| Crystal | Space group | Method | Energy to lift an f electron into the empty bands, in the Hubbard-I limit [eV] |
|---|---|---|---|
| LiRh₂Sm₂ | Immm, no. 71 | DFT (PBEsol) | 5.1 |